Simulation summary

1. reaction Ti(N(CH3)2)2Cl2* → Ti(CH3NCH2)(N(CH3)2)Cl2* + H* on Si-terminated C54-TiSi2(111) precovered with 8.8 Cl per nm², slab cell with a surface area of 1.36 nm²: optB88-vdW//rev-vdW-DF2 (remark: the same calculation in rev-vdW-DF2 missed its lab check on clean surfaces' barriers; the barrier may be too high, as the path starts above the reactants' lowest state; the surface itself rearranges; counts from the reactant's rearranged layer; the top may be too high, as its layer is in a higher form than the reactant's; the search may have missed a lower arrangement of the layer; may include a further rebuilding of the surface) saddle-point energy with respect to the gaseous reactant 0.72 eV
2. reaction Ru(Me-amd)2(CO)2* → Ru(CH3NC(CH3)NCH2)(Me-amd)(CO)2* + H* on Al-terminated RuAl(100) precovered with 22.3 Ru per nm², 1.61 nm² cell, Me-amd: N,N'-dimethylacetamidinate: harmonic transition-state theory on rev-vdW-DF2 (remark: this method missed its lab check on clean surfaces' barriers; an adsorbed state may be short-lived; the search may have missed a lower arrangement of the layer; may be too fast, as any rise to the separated fragments isn't counted) log10 k_fwd (s⁻¹) at 200 °C 8.8, log10 k_fwd (s⁻¹) at 300 °C 9.6, log10 k_fwd (s⁻¹) at 400 °C 10.2
3. theta-Al2O3, Sn_i center, at the lowest point of the migration energy curve: HSE06 (remark: a rival form or path lies close; not checked against measurements) relaxation volume in charge state 0 27.2 Å^3
4. bare monoclinic HfO2(001), ordered monolayer of the phosphonic acid C11H26NO3P (R-PO(OH)2 → RPO3H* + H*, R = 11-aminoundecyl, H* on a surface anion): r²SCAN+rVV10 on rev-vdW-DF2 geometries (remark: this kind of calculation missed its lab check; at one density or more, protons moved, so the layer isn't quite the equation's product; at one density or more, includes a rearrangement of the surface) energetically most favourable coverage on a per-molecule basis, of 2.53 and 3.79 2.53 molecules/nm²
5. a-In2O3, O vacancy holding two H (charge 0): r2SCAN (remark: not checked against measurements; a learned potential made the glass; with the core hole its sign may differ; some sites aren't minima in HSE06; some sites include a lasting rearrangement of the glass) initial-state O 1s binding energy shift (averaged over O atoms within 4 Å of the defect, relative to the same atoms in the defect-free structure, mean of 7 sites) -0.02 eV, initial-state ΔE_B(O 1s) (mean for the defect's O neighbors within 4 Å, referenced to the same atoms in the defect-free cell, lowest of 7 sites) -0.11 eV, O 1s core-level shift ΔE_B in the initial-state approximation, averaged over all O within 4 Å of the defect and referenced to those atoms without the defect (highest value among 7 sites) 0.06 eV, 1σ of the initial-state O 1s ΔBE across 7 sites (mean over O within 4 Å of the defect, vs. the same atoms without the defect) 0.07 eV
6. zinc-blende AlAs in F-43m, S on As's site, charge +1, atom: As with 4 Al at 2.44 to 2.48 Å, 4.0 Å from the defect: r2SCAN net Bader charge on As in the ground state -1.99 e, defect-induced change in the Bader charge on arsenic 0.00 e
7. bare GaSb(110), etch step *GaCl + HCl(g) → *GaCl-Cl + H (on 1 Sb) (HCl splitting its H-Cl bond; once the site has reacted with 1 HCl), 1.58 nm² cell: rev-vdW-DF2//r²SCAN+rVV10 (remark: not checked against measurements; a higher saddle may lie on the way; the saddle covers only a later part of the step) forward barrier from the adsorbed state 0.28 eV, transition state energy E_TS referenced to the free reactants -0.29 eV
8. gaseous Hf(NMe2)3(OAc), name: (acetato)tris(dimethylamido)hafnium: B2GP-PLYP-D3(BJ)//ωB97X-D3(BJ) (remark: not checked against measurements; the ion is at best metastable) adiabatic electron affinity E_ea -0.25 eV, anion vertical detachment energy 1.34 eV
9. amorphous In-Ga-Zn oxide (In:Ga:Zn = 5:1:3), Zn atom (bonded to 4 O; 2.53 Å from the defect) at an O vacancy holding two H (charge +2; as one H on metal and a hydroxyl; the missing O was bonded to 2 In, 1 Ga and 1 Zn; nearest metals In at 2.2 Å, Zn at 2.2 Å, In at 2.3 Å, Ga at 2.3 Å and In at 3.4 Å): LAK on r²SCAN geometries (remark: such values missed their lab check; a learned potential made the glass) ⁶⁷Zn quadrupolar coupling constant C_Q 25.4 MHz
10. Si22C22O33H66 model of organosilicate glass (SiCOH) with a methyl-to-silicon ratio of 1, reaction Si-O + H2S → Si-SH + H-O of one molecule with one Si-O bond, product structure for one 1.61 Å bond taken as typical, between an attacked Si with 3 O and 1 C nearest neighbours and a leaving O with 2 Si at 149° to the bond: r²SCAN+rVV10 (remark: the glass is a bond-switching model) leaving-group distance d(Si–O_lg) at the attacked Si 3.55 angstrom, Si···S separation of the attacked centre and the guest molecule's S 2.14 angstrom, separation between the incoming molecule's S and the transferred H 2.45 angstrom, separation between the departing oxygen and the hydrogen being transferred 0.97 angstrom
11. the reaction IrCl(CO)3* → IrCl(CO)2* + CO* on Al/Ir-terminated IrAl(110) precovered with 7.8 H per nm², 1.02 nm² cell: RPBE//rev-vdW-DF2 (remark: a bond is so stretched that an adsorbate may be little more than its pieces; an adsorbed state may be short-lived; the layer rearranges into a higher form than its reference, and a lower one may exist; further bonds break past the saddle) forward barrier E_a,fwd, referenced to the adsorbed reactant 0.47 eV
12. hexagonal GeO2, Mg_i diffusion, path: the lowest for long-range travel along one line, charge +2: PBEsol (remark: a rival form or path lies close; not checked against measurements) activation volume for migration (positive when the barrier increases with pressure) 1.9 Å^3, strain derivative of the migration barrier for biaxial strain in the (001) plane (tensile positive) -30 meV/%, lower limit over orientations of the slope of hopping barrier versus tensile strain, uniaxial loading along [100] -29 meV/%, largest (most positive) strain coefficient of the migration energy among orientations, under uniaxial tension along [100] 28 meV/%
13. diamond cubic Si in #227, (F_i–Se_Si) defect complex, global-minimum configuration found for each charge state: HSE06 lowest principal elastic dipole moment at charge 0 (positive sign: defect expands the lattice) 3.4 eV, P_2 (q = 0), elastic dipole tensor eigenvalue with P_1 ≤ P_2 ≤ P_3 (positive for expansion) 4.4 eV, elastic dipole tensor, max. principal value (q = 0, > 0 for expansion) 19.3 eV
14. orthorhombic RhSi in #62, free-standing 0.93 nm thick (010) film, 6 atomic layers thick, [001] transport direction, T = 300 K: RPBE on rescaled r²SCAN geometries (remark: not checked against measurements) ballistic conductance per unit width for a Fermi level shift of -0.2 eV 2.56 G₀/nm, ballistic conductance per unit width for a Fermi level shift of -0.1 eV 2.30 G₀/nm, ballistic conductance per unit width for a Fermi level shift of +0.1 eV 2.30 G₀/nm, ballistic conductance per unit width for a Fermi level shift of +0.2 eV 2.62 G₀/nm
15. adsorbate-free Ir(111) surface, ordered monolayer of the carboxylic acid C5H10O2 (R-COOH → RCOO* + ½ H2, R = butyl), grafting density 5.24 molecules/nm², 1 per simulation cell: rev-vdW-DF2 total number of gauche linkages in the tails 0 per cell, average number of bonds to the surface 2 per molecule, mean d(O_mol–Ir_surf) 2.12 angstrom
16. 4H-SiC(11-20), bare, etch step XeF2(g) → F (on 1 Si) + XeF (on 1 C) (XeF2 breaking its Xe-F bond), 1.07 nm² slab cell: HSE06-D3(BJ)//r²SCAN+rVV10 (remark: not checked against measurements) E(product) − E(separated reactants) -4.25 eV
17. the gas-phase protolysis BCl3 + HBr → BBrCl2 + HCl: PW6B95-D3(BJ)//ωB97X-D3(BJ) enthalpy change of the reaction at 298 K 11.7 kJ mol⁻¹
18. hydroxylated TiO2 (anatase) (001), 4.7 terminal OH/nm^2, reaction O-TiI3* + H2O → O-TiI2(OH)* + HI (co-reactant's ligand exchange; following O-H* + TiI4 → O-TiI3* + HI; the grafted Ti is bonded to one O and one OH of the surface), in-plane supercell area 1.28 nm²: RPBE//r²SCAN+rVV10 (remark: not checked against measurements) reactant adsorption energy (negative if bound) -0.28 eV, energy of reaction between isolated reactants and isolated products -0.04 eV, best-site reaction energy including product desorption, from separated reactants to separated products (best of the sites found) -0.01 eV, product-complex energy relative to the separated reactants (products adsorbed, not yet desorbed) 0.10 eV, desorption energy of the gaseous product -0.15 eV
19. a bilayer of MoSSe (Se-Mo-S from the bottom) on MoSSe (S-Mo-Se from the bottom) sliding from AbA BcB to AbA CaC stacking, under a vertical pressure of 8 GPa, sites lettered from the bottom, anions in capitals: r²SCAN+rVV10 (remark: this method missed its lab check) shear domain wall width (Frenkel-Kontorova model) 2.10 nm
20. one Sc atom on free-standing monolayer 1T-HfSe2 with one Se vacancy in the upper face: r²SCAN+rVV10 (remark: this method missed its lab check; a site away from the opening is lower) E_bind at the most favourable binding site, free-atom reference, positive when bound 3.97 eV, energy relative to bulk Sc at its deepest site 0.23 eV, energy of the lowest-energy site referenced to the adatom on the pristine sheet -0.02 eV
21. antipolar orthorhombic (Pbca) Hf0.5Zr0.5O2 with Mg on 6.25% of the cation sites and compensating vacancies on 3.12% of the O sites, clamped to the polar phase's (001) plane at 0% biaxial strain, in its own lowest orientation, one quasi-random Hf15Zr15Mg2O62 cell: r²SCAN+rVV10 CN_eff(O) 3.4, average bond length of O 2.138 angstrom
22. SiCl4* on Si-terminated tetragonal WSi2(112) with Cl* preadsorbed at 8.0 nm⁻², slab cell with a surface area of 1.24 nm²: rev-vdW-DF2 (remark: the surface itself rearranges; the layer has a lower arrangement that the search missed; may include a further rebuilding of the surface) Cl–Si bond length in the adsorbate 2.04 angstrom
23. ZrO2 (amorphous), reaction Zr-O + CH3OH → Zr-OCH3 + H-O of one molecule with one Zr-O bond, at one 2.18 Å Zr–O bond chosen for a low-energy product, with the attacked Zr bonded to 6 O and the leaving O bonded to 4 Zr at 100°, 103° and 106° to the bond: transition-state theory on r²SCAN+rVV10 (remark: not checked against measurements; a learned potential made the glass; other bonds change too; the attacked bond doesn't fully break; no tunnelling or back reaction) log10 of the attempt frequency in s⁻¹ at 25 °C, including the zero-point energy factor 14.8, log10 of the attempt frequency in s⁻¹ at 400 °C, including the zero-point energy factor 13.9, log10 of the attempt frequency in s⁻¹ at 900 °C, including the zero-point energy factor 13.7
24. uncharged 180° domain wall in an SnS-type monolayer of Pb2STe (Pb and S above, Pb and Te below), started on a row with an upper metal, two walls per 10 cells: r²SCAN+rVV10 (remark: not checked against measurements; the wall may be at a saddle, and functionals differ widely) domain-wall energy per unit length (negative when stripes are favoured) 22.72 meV/Å, maximum-slope wall width between rows 7.9 angstrom, maximum polar displacement between domain walls normalized to the single-domain value 1.08
25. amorphous ternary oxide containing indium and zinc in a mole ratio of 1 to 2, Zn atom (bonded to 3 O; to 4 O without the defect; 1.63 Å from the defect) at an O vacancy (charge 0; the missing O was bonded to 2 In and 1 Zn; nearest metals Zn at 1.6 Å, In at 1.7 Å, In at 1.8 Å, In at 3.3 Å and Zn at 3.6 Å): r2SCAN (remark: such values missed their lab check; a learned potential made the glass) ⁶⁷Zn quadrupolar coupling constant C_Q -10.1 MHz, EFG asymmetry parameter η 0.64
26. third transition state in the aqueous cleavage of the W-N bond of WO2(OH)-NHWO2OH (a cluster model of the oxidised surface of a nitride of W) by H3PO4, 3 further explicit waters, etchant at 1 mol/L, a path on which the metal first binds the new group; at this point: W-N breaks: B3LYP-D4/C-PCM (remark: the vibrations don't confirm a saddle) W–N(leaving group) distance 3.166 angstrom, absolute value of the imaginary frequency 16 1/cm
27. Ru(0001) with a quarter monolayer of atomic oxygen adsorbed at hcp hollows in a (2×2) arrangement, N atom (bonded to 2 C and Ta; one of 5 alike) of intact adsorbed Ta(NMe2)5, adsorbed at an areal density of 0.99/nm²: r²SCAN ΔSCF on r²SCAN+rVV10 geometries (remark: not checked against measurements) initial-state part of the N 1s shift (relative to N bonded to 2 C and Ta in gaseous Ta(NMe2)5, a mean over 5 such atoms, after adding the adsorbate-free surface's work function) 1.80 eV
28. amorphous ternary oxide containing gallium and zinc in a mole ratio of 1 to 1, Ga atom (bonded to 4 O at 1.82 to 1.97 Å), defect-free quenched configuration #7: HSE06 on r²SCAN geometries (remark: such values missed their lab check; a learned potential made the glass) nuclear quadrupole coupling constant C_Q of ⁷¹Ga 23.4 MHz
29. A-La2O3, Cr_La center, charge 0, spin 3/2, about Cs symmetry, nucleus: Cr with 4 O at 1.86 to 1.94 Å, part of the defect and with the most spin: HSE06 (remark: transition-metal guests' couplings missed their lab check; the orbital term is left out, and may be large) A_iso(⁵³Cr) 28.1 MHz, chromium-53 anisotropic hyperfine coupling T (A∥ = a_iso + 2T) 1.08 MHz
30. a-In–Ga–Zn–O with cation ratio In:Ga:Zn = 3:2:1, Zn atom (bonded to 4 O at 1.94 to 2.04 Å), defect-free quenched configuration #6: r2SCAN (remark: such values missed their lab check; a learned potential made the glass) ⁶⁷Zn quadrupolar coupling constant C_Q -9.4 MHz, EFG asymmetry parameter η 0.29
31. amorphous ternary oxide containing gallium and zinc in a mole ratio of 1 to 5, H atom (neighbours Zn at 1.69 Å (which has 3 O), Ga at 1.78 Å (4 O), Zn at 2.24 Å (4 O); nearest O at 2.51 and 2.60 Å) at interstitial H (charge -1; as H on metal; nearest metals Zn at 1.7 Å, Ga at 1.8 Å, Zn at 2.2 Å, Zn at 3.0 Å and Zn at 3.1 Å): r2SCAN (remark: such values missed their lab check, which had only other elements; a learned potential made the glass; usually not the lowest form at this charge) quadrupolar coupling C_Q(²H) 0.058 MHz, EFG asymmetry parameter η 0.39
32. amorphous ternary oxide containing indium and gallium in a mole ratio of 1 to 2, In atom (bonded to 6 O; 3.27 Å from the defect) at interstitial H (charge +1; as a hydroxyl; nearest metals Ga at 2.4 Å, Ga at 2.5 Å, In at 2.6 Å, Ga at 2.9 Å and In at 3.3 Å): r2SCAN (remark: not checked against measurements; a learned potential made the glass; includes a lasting rearrangement of the glass; without the cell's charged background, about 0.2 eV higher per unit of positive charge; with the core hole its sign may differ) initial-state ΔBE(In 1s) vs. the In mean in the defect-free film -0.27 eV, initial-state ΔBE(In 1s) vs. the same atom without the defect -0.02 eV